Calculated properties

Task: estimate the HSE06+D3(BJ) result for an S vacancy with added F near the interface of amorphous Al₂O₃ on monolayer MoS₂ (distance to interface 1 = 1.5 Å, in 1L-MoS₂) (remark: one site in one model; this method missed its lab check).
Answer: isotropic Mo-95 hyperfine coupling of the atom with the most spin (charge state 0) 59.3 MHz